Mobile electrons in orthorhombic O15 Pb5 Ti4 Zr1 (space group Cmm2) was studied in r²SCAN+SOC, where its maximum power factor per unit relaxation time (PF/τ) at 300 K equals 11 ×10¹⁰ W/(m K² s), its maximum power factor per unit relaxation time (PF/τ) at 600 K equals 17 ×10¹⁰ W/(m K² s) and its maximum power factor per unit relaxation time (PF/τ) at 900 K equals 21 ×10¹⁰ W/(m K² s).

monoclinic Ag2 F8 Zn3 (space group C2/m) was studied in HSE, where its ε_∞ equals 2.40, its optical index n equals 1.55, its refractive index anisotropy (Δn) equals 0.031, its electronic zero-frequency reflectivity R(0) equals 0.046 and its clamped-ion polarisability equals 13.7 Å³ per formula unit.

Within r²SCAN+U, clinopyroxene MnGeO3 is found to have an E_form of -2.00 eV/atom.

Within r²SCAN, the O 1s photoelectron line of orthorhombic SmAlO3 (reference: IrO2, in space group 136) is found to have a core-level binding energy referenced to the VBM of 528.06 eV, a XPS chemical shift of -1.94 eV, an initial-state shift of -3.96 eV and a screening contribution to the core-level shift of 2.02 eV.

monoclinic As1 Sb2 Se2 (space group C2/m) (temperature: 600 K) was studied in r²SCAN+rVV10, where its frequency below which phonons contribute 50% of κ_L in 100 nm grains equals 36 1/cm and its frequency below which phonons contribute 90% of κ_L in 100 nm grains equals 89 1/cm.

Within GGA-PBEsol, Mn3SnGe2 (space group P6/mmm) is found to have an electronic mean free path λ at T = 300 K weighted by contribution to the current of 3.9 nm and a magnitude of the current spin polarization of 0.0 %.

Within r²SCAN+SOC, orthorhombic Ba1 Cu1 Sc1 Te3 (space group Cmcm) (remark: The undoped crystal's own electrons and holes change the coefficient by 10 μV/K or more up to 10¹⁹ per cm³ at 600 K and up to 10¹⁹ at 900 K, and the second set's often at heavier doping and lower temperature too. Those values hang on the gap, and on giving electrons and holes the same relaxation time. r2SCAN usually makes a gap too narrow. HSE06 gives these bands a gap of 0.60 eV) is found to have an intrinsic carrier concentration n_i at T = 300 K of 6.9e+16 cm⁻³, an intrinsic carrier concentration n_i at T = 600 K of 2.4e+18 cm⁻³ and an intrinsic carrier concentration n_i at T = 900 K of 1.1e+19 cm⁻³.

Within r²SCAN+SOC, electrons in PbAl2S4 (space group Cccm) is found to have a Seebeck coefficient α for a doping density of 1e+18/cm³ at 900 K of -676 uV/K, a Seebeck coefficient α for a doping density of 1e+19/cm³ at 900 K of -478 uV/K, a Seebeck coefficient α for a doping density of 1e+20/cm³ at 900 K of -283 uV/K and a Seebeck coefficient α for a doping density of 1e+21/cm³ at 900 K of -115 uV/K.